Calculated properties

r²SCAN predicts that BaHgSe2 in Amm2 (+1% uniaxial strain along [100]) has an a of 4.444 Å, a cell length b of 11.66 Å, a unit cell dimension c of 9.886 Å, a volumetric mass density of 6.428 g/cc, a mean nearest-neighbour distance of 2.743 Å and a min. Se–1NN distance of 2.482 Å.

r²SCAN gives Mg₅NbO₆ in C2/m an a of 5.255 Å, a cell length b of 9.086 Å, a unit cell dimension c of 5.230 Å, a volumetric mass density of 4.387 g/cc, a mean nearest-neighbour distance of 2.075 Å and a conventional unit-cell parameter β of 109.8 degrees.

HSE predicts that BaO₈S₂Sr in R-3 has an a of 5.163 Å, a unit cell dimension c of 23.19 Å, a volumetric mass density of 3.880 g/cc, a mean nearest-neighbour distance of 1.686 Å, a min. Ba–1NN distance of 2.934 Å and a longest Ba–neighbour distance in the first coordination sphere of 3.003 Å.

GGA-PBEsol gives Ge₃S₂Sn₂Te₃ in Cm an a of 7.321 Å, a cell length b of 4.130 Å, a unit cell dimension c of 16.87 Å, a volumetric mass density of 5.928 g/cc, a mean nearest-neighbour distance of 2.707 Å and a conventional unit-cell parameter β of 97.62 degrees.

r²SCAN gives VRuAu2 in P4/mmm (remark: doubtful: two programs disagree under PBEsol) an a of 3.861 Å and a mean nearest-neighbour distance of 2.730 Å.

HSE gives Ga₃Ge₂O₁₄SbSr₃ in P321 an a of 8.399 Å, a unit cell dimension c of 5.128 Å, a volumetric mass density of 5.104 g/cc and a mean nearest-neighbour distance of 1.892 Å.

r²SCAN gives Al₃CoTi₂ in R-3m (at 8 GPa) an a of 4.979 Å, a unit cell dimension c of 11.63 Å, a volumetric mass density of 4.699 g/cc, a mean nearest-neighbour distance of 2.542 Å, a min. Co–1NN distance of 2.414 Å and a longest Co–neighbour distance in the first coordination sphere of 2.414 Å.

r²SCAN predicts that pentacopper silicide in P-62m (-3% uniaxial strain along [11-20]) has an a of 4.440 Å, a unit cell dimension c of 4.141 Å, a volumetric mass density of 8.350 g/cc, a mean nearest-neighbour distance of 2.470 Å, a min. Cu–1NN distance of 2.452 Å and a longest Cu–neighbour distance in the first coordination sphere of 2.623 Å. Experimentally, unstrained Cu5Si (cubic, P4332) has a density of 7.9 g/cm³.

r²SCAN gives CsK3Au2Bi2 in Pm an a of 6.460 Å, a cell length b of 6.952 Å, a unit cell dimension c of 7.163 Å, a volumetric mass density of 5.811 g/cc, a mean nearest-neighbour distance of 3.154 Å and a conventional unit-cell parameter β of 109.4 degrees.

rVV10 gives divanadium pentoxide in P-1 (-1% uniaxial strain along [100]) (remark: doubtful) an a of 4.239 Å, a unit cell dimension c of 6.733 Å, a mean nearest-neighbour distance of 1.686 Å and a min. O–1NN distance of 1.601 Å.

HSE predicts that InAl4P5 in R3m has an a of 3.929 Å, a unit cell dimension c of 48.21 Å, a volumetric mass density of 2.918 g/cc, a mean nearest-neighbour distance of 2.381 Å, a min. P–1NN distance of 2.354 Å and a longest P–neighbour distance in the first coordination sphere of 2.548 Å.

r²SCAN predicts that HfSnO4 in I-4m2 has an a of 3.959 Å, a unit cell dimension c of 10.58 Å, a volumetric mass density of 7.230 g/cc, a mean nearest-neighbour distance of 2.048 Å, a min. Hf–1NN distance of 2.052 Å and a longest Hf–neighbour distance in the first coordination sphere of 2.132 Å.

r²SCAN gives AlCo₄Nb in F-43m an a of 6.580 Å, a volumetric mass density of 8.289 g/cc, a mean nearest-neighbour distance of 2.445 Å, a min. Co–1NN distance of 2.303 Å and a longest Co–neighbour distance in the first coordination sphere of 2.350 Å.

r²SCAN predicts that Au₄Si in I-42m (-4.5% uniaxial strain along [110]) has an a of 5.659 Å, a unit cell dimension c of 5.592 Å, a volumetric mass density of 15.17 g/cc, a mean nearest-neighbour distance of 2.489 Å, a min. Si–1NN distance of 2.478 Å and a longest Si–neighbour distance in the first coordination sphere of 2.600 Å.

r²SCAN gives MgZnO2 in P-4m2 (at 3 GPa) an a of 3.218 Å, a unit cell dimension c of 4.468 Å, a volumetric mass density of 4.366 g/cc, a mean nearest-neighbour distance of 1.953 Å, a min. Zn–1NN distance of 1.970 Å and a longest Zn–neighbour distance in the first coordination sphere of 1.970 Å.

HSE predicts that Li₃S₄Ta in P-43m has an a of 6.088 Å, a volumetric mass density of 2.428 g/cc and a mean nearest-neighbour distance of 2.365 Å.